With r2SCAN, we obtain for HfZr₂Ti₃N₆ (Cm, No. 8) a shortest N–neighbor distance in the first coordination shell of 2.093 Å and a maximum distance from N to its first-shell neighbors of 2.284 Å.
With r2SCAN, we obtain for Sc₅In₂N₇ (C2/m, No. 12) a shortest N–neighbor distance in the first coordination shell of 2.229 Å and a maximum distance from N to its first-shell neighbors of 2.333 Å.
Calculations on ordered Sc₀.₆Al₀.₄N (C2/m, No. 12) with r2SCAN yield a shortest N–neighbor distance in the first coordination shell of 2.068 Å and a maximum distance from N to its first-shell neighbors of 2.306 Å.
With PBE, we obtain for InGa2N3 (Cm) a shortest N–neighbor distance in the first coordination shell of 1.948 Å and a maximum distance from N to its first-shell neighbors of 2.201 Å.
With r2SCAN, we obtain for ordered In₀.₇₅Al₀.₂₅N (Pm, No. 6) a shortest N–neighbor distance in the first coordination shell of 1.885 Å and a maximum distance from N to its first-shell neighbors of 2.226 Å.
Calculations on Nb₂CN (C2/m, No. 12) with r2SCAN yield a shortest N–neighbor distance in the first coordination shell of 2.141 Å and a maximum distance from N to its first-shell neighbors of 2.316 Å.
Calculations on MgGeN₂ (magnesium germanium nitride) (P3m1, No. 156) (under biaxial strain of +0.5% in the (0001) plane) with PBEsol (remark: doubtful) yield a shortest N–neighbor distance in the first coordination shell of 1.760 Å.
Calculations on Ta₅WN₃ (Cm, No. 8) with r2SCAN yield a shortest N–neighbor distance in the first coordination shell of 2.081 Å and a maximum distance from N to its first-shell neighbors of 2.186 Å.
Calculations on ordered Al₀.₅Ga₀.₅B₂N₃ (Pm, No. 6) with r2SCAN yield a shortest N–neighbor distance in the first coordination shell of 1.502 Å and a maximum distance from N to its first-shell neighbors of 1.685 Å.
Calculations on Sn3Ge2SiN8 (Pm) with PBE yield a shortest N–neighbor distance in the first coordination shell of 1.751 Å and a maximum distance from N to its first-shell neighbors of 2.057 Å.
Calculations on Sc2InN3 (C2/m) with PBEsol yield a shortest N–neighbor distance in the first coordination shell of 2.193 Å and a maximum distance from N to its first-shell neighbors of 2.326 Å.
With PBE, we obtain for ordered W₀.₁₂₅Mo₀.₈₇₅N (P2/m, No. 10) a shortest N–neighbor distance in the first coordination shell of 2.146 Å and a maximum distance from N to its first-shell neighbors of 2.223 Å.
Calculations on HfZr₅N₆ (C2/m, No. 12) with PBE yield a shortest N–neighbor distance in the first coordination shell of 2.263 Å and a maximum distance from N to its first-shell neighbors of 2.312 Å.
Calculations on InAl₂N₃ (Cc, No. 9) with PBEsol yield a shortest N–neighbor distance in the first coordination shell of 1.872 Å and a maximum distance from N to its first-shell neighbors of 2.169 Å.
Calculations on GeSi₂N₄ (Pm, No. 6) with PBEsol yield a shortest N–neighbor distance in the first coordination shell of 1.726 Å and a maximum distance from N to its first-shell neighbors of 1.847 Å.
With r2SCAN, we obtain for Sc₃Ga₂AlN₆ (Cm, No. 8) a shortest N–neighbor distance in the first coordination shell of 1.855 Å and a maximum distance from N to its first-shell neighbors of 2.143 Å.
With r2SCAN, we obtain for Hf₃Si₃N₈ (C2, No. 5) a shortest N–neighbor distance in the first coordination shell of 1.694 Å and a maximum distance from N to its first-shell neighbors of 1.856 Å.
Calculations on In₃Ga₃NAs₅ (Pm, No. 6) with PBEsol yield a shortest N–neighbor distance in the first coordination shell of 1.958 Å and a maximum distance from N to its first-shell neighbors of 2.303 Å.
Calculations on Sc₃Al₂InN₆ (C2/m, No. 12) with PBEsol yield a shortest N–neighbor distance in the first coordination shell of 2.019 Å and a maximum distance from N to its first-shell neighbors of 2.357 Å.
Calculations on Ta₂WCN₂ (Pm, No. 6) with PBE yield a shortest N–neighbor distance in the first coordination shell of 2.042 Å and a maximum distance from N to its first-shell neighbors of 2.182 Å.
With PBEsol, we obtain for ordered Si₂.₅Ge₀.₅N₄ (Pm, No. 6) a shortest N–neighbor distance in the first coordination shell of 1.720 Å and a maximum distance from N to its first-shell neighbors of 1.834 Å.
With PBEsol, we obtain for GaAlB2N4 (Cm) a shortest N–neighbor distance in the first coordination shell of 1.517 Å and a maximum distance from N to its first-shell neighbors of 1.846 Å.
Calculations on Ge3Si3N8 (C2) with LDA yield a shortest N–neighbor distance in the first coordination shell of 1.721 Å and a maximum distance from N to its first-shell neighbors of 1.851 Å.
Calculations on HfZrTi₄N₆ (C2, No. 5) with PBEsol yield a shortest N–neighbor distance in the first coordination shell of 2.096 Å and a maximum distance from N to its first-shell neighbors of 2.230 Å.
Calculations on SiGe₂N₄ (P2₁/m, No. 11) with r2SCAN yield a shortest N–neighbor distance in the first coordination shell of 1.726 Å and a maximum distance from N to its first-shell neighbors of 1.853 Å.
Calculations on Hf₅ZrN₆ (P2/m, No. 10) with r2SCAN yield a shortest N–neighbor distance in the first coordination shell of 2.218 Å and a maximum distance from N to its first-shell neighbors of 2.313 Å.
Calculations on ordered Ga₁.₅Al₀.₅BN₃ (Cm, No. 8) with r2SCAN+D3(BJ) yield a shortest N–neighbor distance in the first coordination shell of 1.384 Å.
Calculations on Zn2GeSiN4 (P21) with LDA yield a shortest N–neighbor distance in the first coordination shell of 1.744 Å and a maximum distance from N to its first-shell neighbors of 2.028 Å.